{"compound": "orthorhombic perovskite YScO3", "method": "DFT-r2SCAN", "net magnetic moment μ [Bohr magnetons per atom]": 0.00}
{"compound": "Cs2 O7 Sr1 Te2", "space_group": "P3m1", "method": "DFT-r2SCAN", "net magnetic moment μ [Bohr magnetons per atom]": 0.00}
{"compound": "Cu2 Se1", "space_group": "C2/m", "method": "r2SCAN+rVV10", "net magnetic moment μ [Bohr magnetons per atom]": 0.00}
{"compound": "Al1 Li1 Si2", "space_group": "Imm2", "method": "DFT-r2SCAN", "net magnetic moment μ [Bohr magnetons per atom]": 0.00}
{"compound": "Rh2 Sb1 Te6", "space_group": "Pmn21", "method": "r2SCAN+rVV10", "net magnetic moment μ [Bohr magnetons per atom]": 0.00}
{"compound": "Ni1 S2", "space_group": "Pnnm", "method": "r2SCAN+rVV10", "net magnetic moment μ [Bohr magnetons per atom]": 0.00}
{"compound": "Ge1 W2", "space_group": "Pmma", "method": "DFT-r2SCAN", "net magnetic moment μ [Bohr magnetons per atom]": 0.00}
{"compound": "Mo2 O7 Zn1", "space_group": "C2", "method": "DFT-r2SCAN", "net magnetic moment μ [Bohr magnetons per atom]": 0.00}